formula	space group	system	theory	remark	result
Hg2CuTi-type CoGaMn<sub>2</sub>	-	ruthenium-on-cobalt substitution, site fraction 1/8	N12	doubtful: it includes the strain energy of another functional's geometry	substitution energy E<sub>sub</sub> 0.3 eV
PtAsN	P213	-	TASK	-	directional harmonic mean hole mass ⟨1/m<sub>h</sub>*⟩⁻¹ 0.382 m_e
orthorhombic In<sub>3</sub>SbTe<sub>2</sub>	Immm, #71	(100) face, d<sub>slab</sub> = 8.6 Å	HSE06	doubtful: it includes the strain energy of another functional's geometry	γ<sub>surf</sub> 0.3 J m-2
AlN	Fm-3m	Se substituting for Al, 1 in 27	PBEsol+SOC	doubtful	net spin magnetization integrated over the cell 0.065 Bohr magnetons; largest atomic spin magnetic moment 0.026 Bohr magnetons